First-principles data

Li2BeGaAlS5 [C2], P on S's site | r²SCAN+rVV10, against HSE06's band edges | donor CTL below the CB minimum 2.76 eV | acceptor CTL w.r.t. VBM 1.99 eV | deepest defect energy level (above the VBM or below the CBM, whichever is closer) 1.99 eV | acceptor-related photoluminescence band maximum ħω_max 1.65 eV | classical energy barrier to non-radiative capture at the defect 0.93 eV
ZnSc₂Se₄ spinel, interstitial hydrogen | r²SCAN+rVV10, against HSE06's band edges | donor CTL below the CB minimum 0.03 eV | acceptor CTL w.r.t. VBM 0.95 eV | deepest defect energy level (above the VBM or below the CBM, whichever is closer) 0.03 eV | E_f(H_i⁺, EF = E_VBM) 0.86 eV
Li3Ta2VO6 [Cmcm], interstitial H | r²SCAN, against HSE06's band edges | donor CTL below the CB minimum 1.33 eV | acceptor CTL w.r.t. VBM 1.55 eV | deepest defect energy level (above the VBM or below the CBM, whichever is closer) 0.76 eV
Cs₂AgScI₆ [I4/m, tetragonal], interstitial hydrogen | r²SCAN, against HSE06's band edges | donor CTL below the CB minimum 1.15 eV | acceptor CTL w.r.t. VBM 1.89 eV | deepest defect energy level (above the VBM or below the CBM, whichever is closer) 1.15 eV | E_f(H_i⁺, EF = E_VBM) 0.41 eV
LiZn2GaS4 [Pmn21], P on S's site | r²SCAN+rVV10, against HSE06's band edges | donor CTL below the CB minimum 2.93 eV | acceptor CTL w.r.t. VBM 1.50 eV | deepest defect energy level (above the VBM or below the CBM, whichever is closer) 1.50 eV | acceptor-related photoluminescence band maximum ħω_max 1.81 eV | classical energy barrier to non-radiative capture at the defect 1.51 eV
BeAl₂GeAs₄ [I4̄2m, tetragonal], interstitial hydrogen | r²SCAN, against HSE06's band edges | donor CTL below the CB minimum 0.55 eV | acceptor CTL w.r.t. VBM 0.93 eV | deepest defect energy level (above the VBM or below the CBM, whichever is closer) 0.55 eV | E_f(H_i⁺) at the VBM referenced to H₂(g) 1.11 eV
Zn₄Sb₂Te₃ [P222₁, orthorhombic], interstitial hydrogen | r²SCAN+rVV10, against HSE06's band edges | donor CTL below the CB minimum 1.19 eV | acceptor CTL w.r.t. VBM 0.51 eV | deepest defect energy level (above the VBM or below the CBM, whichever is closer) 0.51 eV | E_f(H_i⁺, EF = E_VBM) 1.12 eV
Sr₃LaZr₄AsO₁₁ [P2₁, monoclinic], interstitial hydrogen | r²SCAN, against HSE06's band edges | donor CTL below the CB minimum 0.67 eV | acceptor CTL w.r.t. VBM 1.35 eV | deepest defect energy level (above the VBM or below the CBM, whichever is closer) 0.67 eV | E_f(H_i⁺, EF = E_VBM) 0.08 eV
trirutile-type Al₂TeO₆, interstitial fluorine | r²SCAN, against HSE06's band edges | donor CTL below the CB minimum 2.09 eV | deepest defect energy level (above the VBM or below the CBM, whichever is closer) 2.09 eV
boron monophosphide [P4₂/mnm, tetragonal], interstitial hydrogen | r²SCAN, against HSE06's band edges | donor CTL below the CB minimum 0.50 eV | deepest defect energy level (above the VBM or below the CBM, whichever is closer) 0.50 eV | E_f(H_i⁺, EF = E_VBM) 2.01 eV
TiGe₃O₈ [P2₁/c, monoclinic], interstitial copper | r²SCAN, against HSE06's band edges | donor CTL below the CB minimum 0.52 eV | deepest defect energy level (above the VBM or below the CBM, whichever is closer) 1.39 eV
strontium calcium orthosilicate [Pnma, orthorhombic], lanthanum dopant on a strontium site | r²SCAN, against HSE06's band edges | donor CTL below the CB minimum 0.90 eV | deepest defect energy level (above the VBM or below the CBM, whichever is closer) 0.90 eV